{"formula": "monoanion [Ge(C4H4O5)(OH)3]⁻ in water solution", "case": "trigonal bipyramidal, singlet, ligand bound by 1 alcohol O and 1 carboxyl O, protonated at carboxyl O; ligand, in any protonation state: L-malate", "xc": "B3LYP-D4/C-PCM with 12 explicit outer waters", "mean bond length from Ge to the ligand's alcohol O [Å]": 1.834, "mean bond length from Ge to the ligand's carboxyl O [Å]": 2.016, "mean bond length from Ge to hydroxide [Å]": 1.814, "number of hydrogen bonds donated to the outer waters": 4, "number of hydrogen bonds accepted from the outer waters": 8}